Calculated properties

Crystal; Space group; Functional; Result
Ag2ClBr; I-42d; DFT-r2SCAN; calculated band gap 1.5 eV
ZnMg₇Co; No. 174; r2SCAN-L; density of states within about 0.4 eV of the Fermi level 0.549 states/eV per atom